[DFT-r2SCAN] hexagonal V₂Ba₃O₃S₄(101̄1) (P6₃, no. 173), outermost layer S, subsurface BaS, from the bulk band edges: electron affinity = 3.60 eV